{"formula": "ScNbAs", "sg": "P4/nmm", "case": "Hf substituting for Sc, 1 in 8", "xc": "optB88-vdW", "density of states within about 0.4 eV of the Fermi energy [states/eV per atom]": 0.591}
{"formula": "TiV", "sg": "P4/nmm", "case": "(001) surface, 6.4 Å film", "xc": "r²SCAN+D3(BJ)", "surface energy per unit area [J/m2]": 1.9}
{"formula": "Nb₆CN₅", "sg": "P6̄m2", "case": "P replacing N (P_N) (site 2 of 3), 1/20 substitution", "xc": "r²SCAN+rVV10", "density of states within about 0.4 eV of the Fermi energy [states/eV per atom]": 0.284}
{"formula": "SrHI", "case": "S replacing I (S_I) in a sheet, 1/8 substitution", "xc": "DFT-PBEsol", "E_vac − E_VBM [eV]": 6.2}
{"formula": "Pd6Ga8Al", "sg": "R-3", "case": "neutral Ga interstitial, 30-atom cell, from the pure elements", "xc": "DFT-PBEsol", "remark": "doubtful", "E_f [eV]": 0.9}
{"formula": "(101)-oriented BaRh₂B₂ surface", "sg": "I4/mmm", "case": "7.3-Å-thick slab", "xc": "rMS-RPBEl", "remark": "doubtful", "density of states within about 0.2 eV of the Fermi energy [states/eV per atom]": 0.353}
{"formula": "TiIrCo4", "sg": "F-43m", "xc": "DFT-PBEsol", "enthalpy of formation [eV/atom]": -0.2}
{"formula": "(010)-oriented Si₂CGe surface", "sg": "C2/m", "case": "8.8-Å-thick slab", "xc": "DFT (LDA)", "density of states within about 0.2 eV of the Fermi energy [states/eV per atom]": 0.302}
{"formula": "CaRu₂Zn₂B", "sg": "P4/mmm", "xc": "DFT-r2SCAN", "lattice constant a [Å]": 4.189, "unit-cell parameter c [Å]": 5.394}
{"formula": "Pt3Ni4", "sg": "Immm", "xc": "WC", "net magnetization [Bohr magnetons per atom]": 0.5}
{"formula": "ZrO2", "sg": "Pca21", "case": "Y substituting for Zr, 1 in 8", "xc": "DFT-r2SCAN", "lattice constant a [Å]": 5.264, "b-axis length [Å]": 5.158, "unit-cell parameter c [Å]": 5.171, "avg. dopant–NN distance (7 neighbors) [Å]": 2.308, "ΔV_atom/V_atom [%]": 2.571}
{"formula": "Zn₂SeTe", "sg": "I4̄2m", "xc": "PET-OMAD-S (machine-learned potential)", "Voigt–Reuss–Hill shear modulus [GPa]": 24.96, "Hill Young's modulus E_H [GPa]": 64.90, "C11 [GPa]": 75.38, "C12 [GPa]": 44.04, "C13 [GPa]": 43.66, "C33 [GPa]": 73.81}
{"formula": "(110)-oriented TiMo₂ surface", "sg": "I4/mmm", "case": "8.8-Å-thick slab", "xc": "DFT-PBEsol", "surface energy per unit area [J/m2]": 2.7}
{"formula": "La₂AuGe", "case": "film, in (110) orientation,, film thickness ~10 Å, plane indexed on the ordered lattice, Lu replacing the outermost La atoms", "xc": "vdW-DF-cx", "WF [eV]": 3.3}
{"formula": "Sn₂Si₄C₃Ge₃", "sg": "P1", "case": "neutral Si monovacancy (V_Si) (site 4 of 4), 24-atom supercell, elemental reference states", "xc": "PET-OMat-S (machine-learned potential)", "E_f [eV]": -0.2}
{"formula": "K2SnSe3", "sg": "P-1", "case": "neutral K vacancy (6-fold site), 36-atom cell", "xc": "DFT-HSE06", "average nearest-neighbor outward relaxation at the defect site [Å]": 0.016, "maximum displacement of a host atom from its unrelaxed position [Å]": 0.754}
{"formula": "Al2GaS3", "sg": "C2/m", "xc": "r²SCAN+D3(BJ)", "average distance between Ga and its 4 nearest neighbours [Å]": 2.387, "average distance between Al and its 4 nearest neighbours [Å]": 2.355}
{"formula": "SrH₂S₂", "sg": "P3̄m1", "case": "nanosheet, 2L", "xc": "BEEF-vdW", "E_vac − E_VBM [eV]": 5.6}
{"formula": "AgInSe2", "sg": "P3m1", "case": "(11-20) surface, 4.3 Å film", "xc": "DFT-r2SCAN", "conduction band minimum below the vacuum level [eV]": 3.8}
{"formula": "AuAg₅", "sg": "P4/mmm", "xc": "DFT-r2SCAN", "density of states within about 0.2 eV of the Fermi energy [states/eV per atom]": 0.245}
{"formula": "Hf2Rh", "sg": "Fd-3m", "case": "Nb substituting for Hf (6-fold site), 1 in 16", "xc": "DFT-r2SCAN", "density of states within about 0.4 eV of the Fermi energy [states/eV per atom]": 0.844}
{"formula": "(001)-oriented ScTiIr surface", "sg": "Pnma", "case": "7.7-Å-thick slab", "xc": "r²SCAN+SOC", "WF [eV]": 3.2}
{"formula": "CsNaMg₂Bi₂", "sg": "P4mm", "xc": "PET-MAD-S 1.6+D3(BJ) (machine-learned potential)", "volume per atom [Å³ per atom]": 35}
{"formula": "scheelite LuPO₄", "case": "In replacing Lu (In_Lu), 1/4 substitution", "xc": "DFT-r2SCAN", "lattice constant a [Å]": 4.737, "unit-cell parameter c [Å]": 11.04, "avg. dopant–NN distance (8 neighbors) [Å]": 2.317, "ΔV_atom/V_atom [%]": -0.713}